Calculations on Ag2InGaTe4 [I-42m] (at 300 K) with r²SCAN+rVV10 yield a phonon thermal conductivity in the a direction inside one 100 nm grain of 1.2 W/m-K, an intragranular κ_lat along the b axis (grain size 100 nm) of 1.2 W/m-K and a grain-interior phonon thermal conductivity parallel to c at 100 nm grain size of 0.74 W/m-K.
Calculations on MgAlON [Pca2_1] (T = 300 K) with DFT-r2SCAN yield a phonon thermal conductivity in the a direction inside one 100 nm grain of 32 W/m-K, an intragranular κ_lat along the b axis (grain size 100 nm) of 27 W/m-K and a grain-interior phonon thermal conductivity parallel to c at 100 nm grain size of 39 W/m-K.
With DFT-r2SCAN, we obtain for LiErO2 [P2_1/c] (T = 300 K) a phonon thermal conductivity in the a direction inside one 100 nm grain of 3.8 W/m-K, an intragranular κ_lat along the b axis (grain size 100 nm) of 3.9 W/m-K and a grain-interior phonon thermal conductivity parallel to c at 100 nm grain size of 3.5 W/m-K.
With r²SCAN+rVV10, we obtain for Mg2TeSe [R3m] (at 300 K) a phonon thermal conductivity in the a direction inside one 100 nm grain of 7.0 W/m-K, an intragranular κ_lat along the b axis (grain size 100 nm) of 7.0 W/m-K and a grain-interior phonon thermal conductivity parallel to c at 100 nm grain size of 4.7 W/m-K.
With r²SCAN+rVV10, we obtain for InAlTe3 [Cc] (at 300 K) a phonon thermal conductivity in the a direction inside one 100 nm grain of 1.5 W/m-K, an intragranular κ_lat along the b axis (grain size 100 nm) of 1.1 W/m-K and a grain-interior phonon thermal conductivity parallel to c at 100 nm grain size of 1.8 W/m-K.
With r²SCAN+U, we obtain for BiMgCo3O8 [R-3m] (at 300 K) a phonon thermal conductivity in the a direction inside one 100 nm grain of 14 W/m-K, an intragranular κ_lat along the b axis (grain size 100 nm) of 14 W/m-K and a grain-interior phonon thermal conductivity parallel to c at 100 nm grain size of 8.4 W/m-K.
With DFT-r2SCAN, we obtain for lanthanum oxybromide (LaOBr) [P4/nmm] (T = 600 K) a phonon thermal conductivity in the a direction inside one 100 nm grain of 2.8 W/m-K, an intragranular κ_lat along the b axis (grain size 100 nm) of 2.8 W/m-K and a grain-interior phonon thermal conductivity parallel to c at 100 nm grain size of 0.85 W/m-K.
Calculations on LuOI [P4/nmm] (at 300 K) with r²SCAN+rVV10 yield a phonon thermal conductivity in the a direction inside one 100 nm grain of 5.4 W/m-K, an intragranular κ_lat along the b axis (grain size 100 nm) of 5.4 W/m-K and a grain-interior phonon thermal conductivity parallel to c at 100 nm grain size of 0.34 W/m-K.